Au migration in bulk fcc Rh | r²SCAN (remark: this method missed its lab check) | sum of migration energy and any defect formation energy 3.44 eV
S transport along the (10-13)/[1-210] symmetric tilt grain boundary in hexagonal close-packed Ru | r²SCAN (remark: this method missed its lab check) | total activation energy for diffusion along [1-210] 2.09 eV | total activation energy for diffusion along [30-3-2] 3.52 eV | activation energy difference relative to bulk diffusion, along the easiest direction -0.90 eV | difference between grain-boundary and bulk activation energies plus segregation energy (lowest-barrier direction) -2.28 eV
carbon diffusion along the Σ=5 (001) twist boundary of face-centred cubic Cu | GGA-PBEsol (remark: the same calculation in r2SCAN missed its lab check) | total activation energy for diffusion along [310] 0.75 eV
Cu diffusion along the symmetrical [1-10] tilt boundary (Σ = 3, (111) boundary plane) in face-centred cubic Ir | GGA-PBEsol (remark: the same calculation in r2SCAN missed its lab check) | total activation energy for diffusion along [1-10] 3.80 eV | total activation energy for diffusion along [11-2] 3.80 eV | activation energy difference relative to bulk diffusion, along the easiest direction -0.57 eV | difference between grain-boundary and bulk activation energies plus segregation energy (lowest-barrier direction) -0.79 eV
H transport along the Σ9 (221)[1-10] symmetric tilt GB in bcc Mo | GGA-PBEsol (remark: the same calculation in r2SCAN missed its lab check) | total activation energy for diffusion along [1-10] 0.54 eV | total activation energy for diffusion along [11-4] 0.77 eV | activation energy difference relative to bulk diffusion, along the easiest direction 0.38 eV | difference between grain-boundary and bulk activation energies plus segregation energy (lowest-barrier direction) -0.55 eV